Simulation summary

r2SCAN+rVV10 gives CsNaHg₂I₆ [#148] an average QTAIM atomic volume of Cs of 40.1 Å3, an average QTAIM atomic volume of Na of 9.9 Å3, an average QTAIM atomic volume of Hg of 29.5 Å3 and an average QTAIM atomic volume of I of 52.0 Å3.

r2SCAN+rVV10 predicts that Y5SnBi4 [I4/m] has a mean imaginary part of the interband dielectric function from 800 to 2500 nm of 18.

r2SCAN gives NaB₁₂CP [#46] a m_h* (∥ a) of 0.71 m0, a m_h* along b of 0.81 m0 and a hole eff. mass (c direction) of 0.83 m0.

r2SCAN gives Ho₂NiAs₂ [#194] an imaginary part of the interband dielectric function at 3 eV of 10 and an imaginary part of the interband dielectric function at 5 eV of 9.4.

r2SCAN gives Fe2Ni6Pt [C2/m] an intraband plasma frequency of 5.29 eV, an RMS Fermi velocity of 3.81 ×10⁵ m/s, a figure of merit ρ_0λ of 10.3 ×10⁻¹⁶ Ω m², a smallest principal plasma frequency of 5.11 eV, an ω_p,max of 5.48 eV and a resistivity–mean free path product along the best axis of 9.34 ×10⁻¹⁶ Ω m².

r2SCAN gives CaPdAg4 [F-43m] a mean imaginary part of the interband dielectric function from 800 to 2500 nm of 41.

r2SCAN predicts that SnTa₃S₆ [#193] has a ρλ product along the least favorable axis of 607 ×10⁻¹⁶ Ω m².

r2SCAN+U+rVV10 gives MgInTiCl6 [Cc] a m_h* along b of 4.8 m0, a hole effective mass m_h* at 16° from [100] of 11 m0 and a hole eff. mass (16° from ab-plane normal) of 19 m0.